With GFN1-xTB (tight binding), we obtain for zinc blende Si0.5Ge0.5 (-1.5% biaxial strain in the (001) plane) (remark: doubtful: the gap is so narrow that the bands may be inverted) a directionally averaged hole effective mass (harmonic mean) of 0.214 m₀.